Calculated properties

With HSE06, we obtain for Ca on Ga's site next to interstitial Ga in beta-Ga2O3 (C2/m) (in its lowest form at each charge) (remark: not checked against measurements) a lowest principal elastic dipole moment at charge +2 and EF = Ev (positive sign: defect expands the lattice) of 15.1 eV, a middle of the three eigenvalues of the elastic dipole P, charge state q = +2, Fermi level pinned at the VBM, P > 0 for expansion of 18.1 eV and a maximum principal elastic dipole, charge +2, EF − E_VBM = 0 (positive for expansion) of 32.5 eV.

With r2SCAN, we obtain for a lithium–vacancy defect pair (Li_{Ca}–V_{Ca}) in cubic CaF₂ (in the lowest form on its migration path) (remark: the pair may not be bound; not checked against measurements) a lowest principal elastic dipole moment at charge -3 and EF = Ev (positive sign: defect expands the lattice) of 12.3 eV, a middle of the three eigenvalues of the elastic dipole P, charge state q = -3, Fermi level pinned at the VBM, P > 0 for expansion of 12.3 eV and a maximum principal elastic dipole, charge -3, EF − E_VBM = 0 (positive for expansion) of 12.7 eV.

With DD-r2SCAN, we obtain for a tellurium–vacancy defect pair (Te_{P}–V_{Ga}) in cubic GaP (in its lowest form at each charge) (remark: not checked against measurements) a lowest principal elastic dipole moment at charge -2 and EF = Ev (positive sign: defect expands the lattice) of -2.3 eV, a middle of the three eigenvalues of the elastic dipole P, charge state q = -2, Fermi level pinned at the VBM, P > 0 for expansion of 1.0 eV and a maximum principal elastic dipole, charge -2, EF − E_VBM = 0 (positive for expansion) of 1.0 eV.

Calculations on Al on Si's site next to a vacancy of O in HfSiO4 (I41/amd) (in its lowest form at each charge) with HSE06 (remark: the pair may not be bound; not checked against measurements) yield a lowest principal elastic dipole moment at charge -1 and EF = Ev (positive sign: defect expands the lattice) of -2.1 eV, a middle of the three eigenvalues of the elastic dipole P, charge state q = -1, Fermi level pinned at the VBM, P > 0 for expansion of 1.5 eV and a maximum principal elastic dipole, charge -1, EF − E_VBM = 0 (positive for expansion) of 5.9 eV.

With HSE06, we obtain for a scandium atom occupying a silicon lattice site (Sc_{Si}) in 3C-SiC (in its lowest form at each charge) (remark: the spin is unsure; not checked against measurements) a lowest principal elastic dipole moment at charge +1 and EF = Ev (positive sign: defect expands the lattice) of 12.9 eV, a middle of the three eigenvalues of the elastic dipole P, charge state q = +1, Fermi level pinned at the VBM, P > 0 for expansion of 13.2 eV and a maximum principal elastic dipole, charge +1, EF − E_VBM = 0 (positive for expansion) of 14.0 eV.

With r2SCAN, we obtain for Mg on Sc's site next to a vacancy of O in cubic Sc2O3 (Ia-3) (in its lowest form at each charge) (remark: the supercell may bias an open shell's anisotropy; not checked against measurements) a lowest principal value of the force dipole tensor at defect charge q = 0 (positive when it dilates the crystal) of -3.0 eV, an intermediate eigenvalue of the elastic dipole tensor in charge state 0 (positive for lattice expansion) of -1.8 eV and a maximum eigenvalue of the elastic dipole tensor Pij for q = 0 (positive = expansive) of -0.2 eV.

With DD-r2SCAN, we obtain for As on Ga's site next to S on As's site in zinc-blende GaAs (F-43m) (in its lowest form at each charge) a lowest principal elastic dipole moment at charge +1 and EF = Ev (positive sign: defect expands the lattice) of -2.6 eV, a middle of the three eigenvalues of the elastic dipole P, charge state q = +1, Fermi level pinned at the VBM, P > 0 for expansion of -2.6 eV and a maximum principal elastic dipole, charge +1, EF − E_VBM = 0 (positive for expansion) of 13.0 eV.

Calculations on zinc in an interstitial position (Znᵢ) in cubic MgO (Fm3̄m, #225) (in the lowest form on its migration path) with r2SCAN (remark: not checked against measurements) yield a lowest principal value of the force dipole tensor at defect charge q = 0 (positive when it dilates the crystal) of 26.1 eV, an intermediate eigenvalue of the elastic dipole tensor in charge state 0 (positive for lattice expansion) of 26.1 eV and a maximum eigenvalue of the elastic dipole tensor Pij for q = 0 (positive = expansive) of 41.7 eV.

Calculations on a bismuth–selenium defect pair (Bi_{Si}–Se_{Si}) in diamond cubic Si (in its lowest form at each charge) with DD-r2SCAN yield a lowest principal elastic dipole moment at charge +1 and EF = Ev (positive sign: defect expands the lattice) of 8.2 eV, a middle of the three eigenvalues of the elastic dipole P, charge state q = +1, Fermi level pinned at the VBM, P > 0 for expansion of 8.2 eV and a maximum principal elastic dipole, charge +1, EF − E_VBM = 0 (positive for expansion) of 18.4 eV.

Calculations on a sulfur–vacancy defect pair (S_{P}–V_{In}) in zincblende InP (in its lowest form at each charge) with r2SCAN yield a lowest principal elastic dipole moment at charge -2 and EF = Ev (positive sign: defect expands the lattice) of -8.6 eV, a middle of the three eigenvalues of the elastic dipole P, charge state q = -2, Fermi level pinned at the VBM, P > 0 for expansion of -8.6 eV and a maximum principal elastic dipole, charge -2, EF − E_VBM = 0 (positive for expansion) of -7.4 eV.

Calculations on a beryllium–vacancy defect pair (Be_{Al}–V_{Al}) in θ-Al₂O₃ (C2/m, #12) (in the lowest form on its migration path) with r2SCAN (remark: the pair may not be bound; a rival form or path lies close; not checked against measurements) yield a lowest principal elastic dipole moment at charge -4 and EF = Ev (positive sign: defect expands the lattice) of -19.9 eV, a middle of the three eigenvalues of the elastic dipole P, charge state q = -4, Fermi level pinned at the VBM, P > 0 for expansion of -1.2 eV and a maximum principal elastic dipole, charge -4, EF − E_VBM = 0 (positive for expansion) of 8.0 eV.

With DD-r2SCAN, we obtain for a hafnium–scandium defect pair (Hf_{Al}–Sc_{Al}) in wurtzite AlN (P6₃mc, #186) (in its lowest form at each charge) (remark: not checked against measurements) a lowest principal elastic dipole moment at charge -1 and EF = Ev (positive sign: defect expands the lattice) of 7.6 eV, a middle of the three eigenvalues of the elastic dipole P, charge state q = -1, Fermi level pinned at the VBM, P > 0 for expansion of 33.2 eV and a maximum principal elastic dipole, charge -1, EF − E_VBM = 0 (positive for expansion) of 33.5 eV.

With HSE06, we obtain for an aluminum–carbon defect pair (Al_{C}–Cᵢ) in diamond (C) (in its lowest form at each charge) a lowest principal elastic dipole moment at charge -2 and EF = Ev (positive sign: defect expands the lattice) of 35.1 eV, a middle of the three eigenvalues of the elastic dipole P, charge state q = -2, Fermi level pinned at the VBM, P > 0 for expansion of 47.3 eV and a maximum principal elastic dipole, charge -2, EF − E_VBM = 0 (positive for expansion) of 97.8 eV.

With r2SCAN, we obtain for Y on Zr's site next to a vacancy of O in ZrSiO4 (I41/amd) (in its lowest form at each charge) (remark: not checked against measurements) a lowest principal elastic dipole moment at charge +1 and EF = Ev (positive sign: defect expands the lattice) of 4.9 eV, a middle of the three eigenvalues of the elastic dipole P, charge state q = +1, Fermi level pinned at the VBM, P > 0 for expansion of 9.5 eV and a maximum principal elastic dipole, charge +1, EF − E_VBM = 0 (positive for expansion) of 18.4 eV.

Calculations on Hf on La's site next to Sr on La's site in hexagonal La2O3 (P-3m1) (in its lowest form at each charge) with r2SCAN (remark: not checked against measurements) yield a lowest principal value of the force dipole tensor at defect charge q = 0 (positive when it dilates the crystal) of -5.9 eV, an intermediate eigenvalue of the elastic dipole tensor in charge state 0 (positive for lattice expansion) of -4.7 eV and a maximum eigenvalue of the elastic dipole tensor Pij for q = 0 (positive = expansive) of 1.9 eV.

Calculations on an iron–hydrogen defect pair (Fe_{Ga}–Hᵢ) in wurtzite GaN (in its lowest form at each charge) with r2SCAN (remark: not checked against measurements) yield a lowest principal elastic dipole moment at charge +1 and EF = Ev (positive sign: defect expands the lattice) of 6.6 eV, a middle of the three eigenvalues of the elastic dipole P, charge state q = +1, Fermi level pinned at the VBM, P > 0 for expansion of 10.0 eV and a maximum principal elastic dipole, charge +1, EF − E_VBM = 0 (positive for expansion) of 10.0 eV.

With HSE06, we obtain for a calcium–hafnium defect pair (Ca_{Y}–Hf_{Y}) in bixbyite Y₂O₃ (in its lowest form at each charge) (remark: not checked against measurements) a lowest principal value of the force dipole tensor at defect charge q = 0 (positive when it dilates the crystal) of -6.9 eV, an intermediate eigenvalue of the elastic dipole tensor in charge state 0 (positive for lattice expansion) of -5.3 eV and a maximum eigenvalue of the elastic dipole tensor Pij for q = 0 (positive = expansive) of -3.6 eV.

Calculations on interstitial Ti in rutile GeO2 (P42/mnm) (in the lowest form on its migration path) with r2SCAN (remark: not checked against measurements) yield a lowest principal elastic dipole moment at charge +2 and EF = Ev (positive sign: defect expands the lattice) of 33.1 eV, a middle of the three eigenvalues of the elastic dipole P, charge state q = +2, Fermi level pinned at the VBM, P > 0 for expansion of 45.7 eV and a maximum principal elastic dipole, charge +2, EF − E_VBM = 0 (positive for expansion) of 46.7 eV.

Calculations on a carbon–lithium defect pair (C_{O}–Liᵢ) in alpha-quartz SiO₂ (in its lowest form at each charge) with r2SCAN (remark: not checked against measurements) yield a lowest principal elastic dipole moment at charge -1 and EF = Ev (positive sign: defect expands the lattice) of -0.9 eV, a middle of the three eigenvalues of the elastic dipole P, charge state q = -1, Fermi level pinned at the VBM, P > 0 for expansion of 4.7 eV and a maximum principal elastic dipole, charge -1, EF − E_VBM = 0 (positive for expansion) of 6.4 eV.

With r2SCAN, we obtain for a niobium–silicon defect pair (Nb_{Hf}–Si_{Hf}) in monoclinic HfO₂ (in its lowest form at each charge) (remark: not checked against measurements) a lowest principal elastic dipole moment at charge +1 and EF = Ev (positive sign: defect expands the lattice) of -20.4 eV, a middle of the three eigenvalues of the elastic dipole P, charge state q = +1, Fermi level pinned at the VBM, P > 0 for expansion of -3.0 eV and a maximum principal elastic dipole, charge +1, EF − E_VBM = 0 (positive for expansion) of 0.6 eV.

With DD-r2SCAN, we obtain for a silicon–zinc defect pair (Si_{In}–Zn_{Ga}) in CuAu-I ordered In₀.₅Ga₀.₅As (an ordered alloy, in its lowest form at each charge) (remark: not checked against measurements) a lowest principal value of the force dipole tensor at defect charge q = 0 (positive when it dilates the crystal) of -7.7 eV, an intermediate eigenvalue of the elastic dipole tensor in charge state 0 (positive for lattice expansion) of -6.1 eV and a maximum eigenvalue of the elastic dipole tensor Pij for q = 0 (positive = expansive) of -5.7 eV.

Calculations on a hafnium–phosphorus defect pair (Hf_{Si}–P_{Si}) in β-Si₃N₄ (P6₃/m, #176) (in its lowest form at each charge) with HSE06 (remark: not checked against measurements) yield a lowest principal elastic dipole moment at charge -1 and EF = Ev (positive sign: defect expands the lattice) of 3.9 eV, a middle of the three eigenvalues of the elastic dipole P, charge state q = -1, Fermi level pinned at the VBM, P > 0 for expansion of 17.4 eV and a maximum principal elastic dipole, charge -1, EF − E_VBM = 0 (positive for expansion) of 39.3 eV.

With r2SCAN, we obtain for an osmium atom occupying a tin lattice site (Os_{Sn}) in rutile SnO₂ (in its lowest form at each charge) (remark: the supercell may bias an open shell's anisotropy; not checked against measurements) a lowest principal value of the force dipole tensor at defect charge q = 0 (positive when it dilates the crystal) of -5.1 eV, an intermediate eigenvalue of the elastic dipole tensor in charge state 0 (positive for lattice expansion) of -4.3 eV and a maximum eigenvalue of the elastic dipole tensor Pij for q = 0 (positive = expansive) of -1.6 eV.

Calculations on an yttrium–hydrogen defect pair (Y_{Zr}–Hᵢ) in monoclinic ZrO₂ (P2₁/c, #14) (in its lowest form at each charge) with DD-r2SCAN (remark: the pair may not be bound; not checked against measurements) yield a lowest principal elastic dipole moment at charge -2 and EF = Ev (positive sign: defect expands the lattice) of 9.6 eV, a middle of the three eigenvalues of the elastic dipole P, charge state q = -2, Fermi level pinned at the VBM, P > 0 for expansion of 12.4 eV and a maximum principal elastic dipole, charge -2, EF − E_VBM = 0 (positive for expansion) of 23.0 eV.